Crystal, Space group, Functional, Calculated smallest same-k valence-to-conduction gap with SOC [eV], observed
PdNa2Te2, Cmc2_1, r²SCAN+rVV10, 1.14, -
InRb2Cs3I6, C2/m, r²SCAN+rVV10, 3.56, -
Na2K3I3Br2, I4/mmm, r²SCAN+rVV10, 3.68, -
orthorhombic Sb2Se3, Pnma, r²SCAN+rVV10, 0.54, smallest direct gap = 1.22 eV
Rh3TeBr7, P3m1, r²SCAN+rVV10, 1.19, -
Na2MgThS4, P2/m, r2SCAN meta-GGA, 2.72, -
C6H5ClIN, P2_12_12_1, r²SCAN+rVV10, 3.23, -
Al2AuCuO4, P-6m2, r2SCAN meta-GGA, 2.08, -
iridium(IV) selenide, P-1, r²SCAN+rVV10, 0.63, -
CsTlSnS3, P-1, r²SCAN+rVV10, 2.41, -
Pd4Zr3Sb4, I-42m, r2SCAN meta-GGA, 1.11, -
Rb2GeTe3, C2/m, r²SCAN+rVV10, 0.71, -
Cs2Li2ZrTe4, C222, r²SCAN+rVV10, 2.01, -
PbRbAs, P6_3mc, r²SCAN+rVV10, 0.43, -
TaLi6RbO6, R-3m, r2SCAN meta-GGA, 5.12, -
NbTaAg2O6, P2_12_12, r2SCAN meta-GGA, 2.05, -